When scheelite-type LiYbF₄ (at 600 K) is calculated with r2SCAN, the κL along a is 2.6 W/m·K, the b-axis lattice thermal conductivity is 2.6 W/m·K and the lattice part of the thermal conductivity along c is 3.0 W/m·K.